Simulation summary

Task: estimate the r2SCAN+SOC result for negative charge carriers (e⁻) in MgTiIrGa in F-43m (remark: The undoped crystal's own electrons and holes change the coefficient by 10 μV/K or more up to 10¹⁹ per cm³ at 900 K, and the second set's often at heavier doping and lower temperature too. Those values hang on the gap, and on giving electrons and holes the same relaxation time. HSE06 gives these bands a gap of 1.49 eV).
Answer: Seebeck coefficient S at T = 300 K and doping concentration 1e+18 cm⁻³ -741 μV/K, Seebeck coefficient S at T = 300 K and doping concentration 1e+19 cm⁻³ -543 μV/K, Seebeck coefficient S at T = 300 K and doping concentration 1e+20 cm⁻³ -350 μV/K and Seebeck coefficient S at T = 300 K and doping concentration 1e+21 cm⁻³ -181 μV/K

Task: estimate the r2SCAN+SOC result for negative charge carriers (e⁻) in Ca2ZnPN in P21/m (remark: The undoped crystal's own electrons and holes change the coefficient by 10 μV/K or more up to 10¹⁸ per cm³ at 900 K, and the second set's often at heavier doping and lower temperature too. Those values hang on the gap, and on giving electrons and holes the same relaxation time. r2SCAN usually makes a gap too narrow. HSE06 gives these bands a gap of 1.69 eV).
Answer: Seebeck coefficient S at T = 300 K and doping concentration 1e+18 cm⁻³ -620 μV/K, Seebeck coefficient S at T = 300 K and doping concentration 1e+19 cm⁻³ -422 μV/K, Seebeck coefficient S at T = 300 K and doping concentration 1e+20 cm⁻³ -231 μV/K and Seebeck coefficient S at T = 300 K and doping concentration 1e+21 cm⁻³ -81 μV/K

Q: What does r2SCAN+SOC give for valence-band holes in Nb2Ru3Ge2 in R3m (remark: The undoped crystal's own electrons and holes change the coefficient by 10 μV/K or more up to 10¹⁸ per cm³ at 300 K, up to 10¹⁹ at 600 K and up to 10²⁰ at 900 K, and the second set's often at heavier doping and lower temperature too. Those values, of which some even have their sign reversed, hang on the gap, and on giving electrons and holes the same relaxation time. HSE06 gives these bands a gap of 0.69 eV)?
A: The Seebeck coefficient S at T = 300 K and doping concentration 1e+18 cm⁻³ is 455 μV/K, the Seebeck coefficient S at T = 300 K and doping concentration 1e+19 cm⁻³ is 326 μV/K, the Seebeck coefficient S at T = 300 K and doping concentration 1e+20 cm⁻³ is 164 μV/K and the Seebeck coefficient S at T = 300 K and doping concentration 1e+21 cm⁻³ is 54 μV/K.

Task: estimate the HSE06+SOC result for holes in tetragonal CaTiO3 in I4/mcm.
Answer: Seebeck coefficient S at T = 300 K and doping concentration 1e+18 cm⁻³ 731 μV/K, Seebeck coefficient S at T = 300 K and doping concentration 1e+19 cm⁻³ 532 μV/K, Seebeck coefficient S at T = 300 K and doping concentration 1e+20 cm⁻³ 335 μV/K and Seebeck coefficient S at T = 300 K and doping concentration 1e+21 cm⁻³ 148 μV/K

Task: estimate the r2SCAN+SOC result for valence-band holes in Li2CaTa2O7 in Cmcm (remark: The holes are so heavy that they may hop rather than move in bands, which the calculation assumes).
Answer: Seebeck coefficient S at T = 300 K and doping concentration 1e+18 cm⁻³ 758 μV/K, Seebeck coefficient S at T = 300 K and doping concentration 1e+19 cm⁻³ 560 μV/K, Seebeck coefficient S at T = 300 K and doping concentration 1e+20 cm⁻³ 363 μV/K and Seebeck coefficient S at T = 300 K and doping concentration 1e+21 cm⁻³ 180 μV/K

Task: estimate the HSE06+SOC result for negative charge carriers (e⁻) in cubic Y2O3 in Ia-3.
Answer: Seebeck coefficient S at T = 300 K and doping concentration 1e+18 cm⁻³ -411 μV/K, Seebeck coefficient S at T = 300 K and doping concentration 1e+19 cm⁻³ -220 μV/K and Seebeck coefficient S at T = 300 K and doping concentration 1e+20 cm⁻³ -72 μV/K

Task: estimate the HSE06+SOC result for negative charge carriers (e⁻) in ordered Sc2Se2.5S0.5 in C2/m.
Answer: Seebeck coefficient S at T = 300 K and doping concentration 1e+18 cm⁻³ -482 μV/K, Seebeck coefficient S at T = 300 K and doping concentration 1e+19 cm⁻³ -284 μV/K and Seebeck coefficient S at T = 300 K and doping concentration 1e+20 cm⁻³ -94 μV/K

Q: What does HSE06+SOC give for negative charge carriers (e⁻) in Ca6ZrO8 in Fm-3m?
A: The Seebeck coefficient S at T = 300 K and doping concentration 1e+18 cm⁻³ is -558 μV/K, the Seebeck coefficient S at T = 300 K and doping concentration 1e+19 cm⁻³ is -361 μV/K, the Seebeck coefficient S at T = 300 K and doping concentration 1e+20 cm⁻³ is -176 μV/K and the Seebeck coefficient S at T = 300 K and doping concentration 1e+21 cm⁻³ is -50 μV/K.

Task: estimate the r2SCAN+SOC result for valence-band holes in half-Heusler YPtSb (remark: The undoped crystal's own electrons and holes change the coefficient by 10 μV/K or more up to 10¹⁸ per cm³ at 600 K and up to 10¹⁹ at 900 K, and the second set's often at heavier doping and lower temperature too. Those values hang on the gap, and on giving electrons and holes the same relaxation time. HSE06 gives these bands a gap of 0.58 eV).
Answer: Seebeck coefficient S at T = 300 K and doping concentration 1e+18 cm⁻³ 354 μV/K, Seebeck coefficient S at T = 300 K and doping concentration 1e+19 cm⁻³ 171 μV/K and Seebeck coefficient S at T = 300 K and doping concentration 1e+20 cm⁻³ 56 μV/K

Q: What does r2SCAN+SOC give for electrons in Sr3Y(BO3)3 in R-3?
A: The Seebeck coefficient S at T = 300 K and doping concentration 1e+18 cm⁻³ is -419 μV/K, the Seebeck coefficient S at T = 300 K and doping concentration 1e+19 cm⁻³ is -227 μV/K, the Seebeck coefficient S at T = 300 K and doping concentration 1e+20 cm⁻³ is -77 μV/K and the Seebeck coefficient S at T = 300 K and doping concentration 1e+21 cm⁻³ is -11 μV/K.

Q: What does r2SCAN+SOC give for holes in K2Se2O7 in C2/c (remark: The holes are so heavy that they may hop rather than move in bands, which the calculation assumes)?
A: The Seebeck coefficient S at T = 300 K and doping concentration 1e+18 cm⁻³ is 779 μV/K, the Seebeck coefficient S at T = 300 K and doping concentration 1e+19 cm⁻³ is 580 μV/K, the Seebeck coefficient S at T = 300 K and doping concentration 1e+20 cm⁻³ is 382 μV/K and the Seebeck coefficient S at T = 300 K and doping concentration 1e+21 cm⁻³ is 185 μV/K.

Q: What does HSE06+SOC give for holes in Ba2Si3O8 in P21/c (remark: The holes are so heavy that they may hop rather than move in bands, which the calculation assumes)?
A: The Seebeck coefficient S at T = 300 K and doping concentration 1e+18 cm⁻³ is 725 μV/K, the Seebeck coefficient S at T = 300 K and doping concentration 1e+19 cm⁻³ is 526 μV/K, the Seebeck coefficient S at T = 300 K and doping concentration 1e+20 cm⁻³ is 328 μV/K and the Seebeck coefficient S at T = 300 K and doping concentration 1e+21 cm⁻³ is 125 μV/K.